At the r2SCAN meta-GGA level, intermetallic CuAl2 [I4/mcm] (crystal structure: C16) shows a lattice constant a of 5.986 Å and a lattice constant c of 4.807 Å. In experiments on CuAl2 (I4/mcm), a = 6.066, c = 4.874 Å (θ (tetragonal)).

At the optB86b-vdW on r2SCAN geometries level, vacancy-assisted Sc migration in niobium boride NbB2 [P6/mmm] (replacing niobium, with a niobium-site vacancy as its partner) (remark: not checked against measurements; activation energies built on it missed their lab check) shows a migration barrier (within the (001) plane) of 6.13 eV, a upper bound on the migration barrier (in all three dimensions) of 8.70 eV and a top of the highest hop in which the guest moves (above the lowest guest-vacancy pair) of 5.25 eV.

At the HSE06 hybrid DFT level, an As dangling bond (backed by two Ga and one As) with added F near the interface of Al2O3 on As-terminated GaAs(001) (1.2 Å into the GaAs from interface 2, the lower As-terminated (001) face of GaAs against Al2O3) (remark: one site in one model; a metastable level; a lower structure may be missing; the passivant doesn't stay bonded at the defect; the defect moves or rebonds away from this site; this method missed its lab check) shows a transition level above valence band of GaAs (0/-1) of 0.66 eV.

At the PBEsol ΔSCF on r2SCAN+rVV10 geometries level, a C atom (bonded to 2 H, N and C; C-N 1.45 Å, C-C 1.53 Å; one of 2 alike) of intact adsorbed SiH2(NEt2)2 on a-InGaZnO4 with OH coverage of 6.9 nm⁻² (coverage 0.43 × 10¹⁴ cm⁻²) (remark: its lab check passed, but had no case like this; one small patch, and a learned potential made the glass; the surface is metastable, as it has a lower form; at best metastable, as a reacted form is lower; a bond of the surface opens) shows a core-level C 1s binding energy (from the vacuum level of the adsorbate-free surface, calibrated to one measured line) of 290.23 eV.

According to HSE06 ΔSCF on r2SCAN geometries, the H-Y pair (H_i–Y_Zr) in ordered Hf0.5Zr0.5O2 [Pc] (polar orthorhombic phase, Hf and Zr in alternate (001) planes, charge -2, atom: Hf with 1 H at 2.01 Å and 7 O at 2.02 to 2.26 Å, 2.0 Å from the defect) (remark: such values missed their lab check, which had only other elements; the frozen core may make Hf's shifts 10 to 20% too large) has a core-level Hf 4f binding-energy shift (relative to the perfect crystal) of -0.60 eV.

According to PBEsol on HSE06 geometries, Cr substituting for Sn in tetragonal rutile SnO2 (charge 0, spin 1, about D2h symmetry, nucleus: Cr with 6 O at 1.93 to 1.96 Å, part of the defect and with the most spin) has a net spin on the atom (in its Voronoi cell) of 1.954 electrons.

According to HSE06 (partly with r2SCAN force constants) + T-matrix, interstitial Zn in α-Al2O3 [R-3c] (charge +2) (remark: not checked against measurements; the defect's scattering is probably a little low; a charged defect's resonance can depend on the cell's size) has a lowest resonant phonon-scattering frequency (sharp or broad, from the scattering phase shifts) of 4.5 THz.

At the dielectric-dependent range-separated hybrid r2SCAN level, Ag_Pd in free-standing monolayer penta-PdS2 (remark: such values missed their lab check) shows a transition level above valence band (+1/0) of 0.56 eV, a transition level below conduction band (+1/0) of 2.20 eV, a transition level relative to the vacuum level (+1/0) of -5.97 eV, a transition level above valence band (0/-1) of 2.10 eV, a transition level below conduction band (0/-1) of 0.66 eV and a transition level relative to the vacuum level (0/-1) of -4.43 eV.